DFT results

## the reaction 3 Al(C2H5)3(g) + RhF6(g) → RhAl(s) + 2 AlF3(g) + 9 C2H4(g) + 9/2 H2(g)
ωB97M-V with measured sublimation enthalpies and rev-vdW-DF2's formation energy of the solid results
remark: this method missed its lab check
enthalpy of reaction at 298 K: -12.76 eV